| crystal | case | theory | remark | length of the shortest ruthenium–carbon bond [Å] | longest Ru–C bond length [Å] | length of the Ru–Ru bond to the surface [Å] | height relative to the topmost heavy atom of the surface before adsorption [Å] |
|---|---|---|---|---|---|---|---|
| clean (0001) surface of ruthenium | Ru atom (bonded to 7 C, and to 3 Ru of the surface) of intact adsorbed tricarbonyl(2,3-dimethylbutadiene)ruthenium, coverage 0.99 per nm² | r2SCAN+rVV10 | at best metastable, as a reacted form is lower | 1.95 | 2.23 | 2.76 | 2.4 |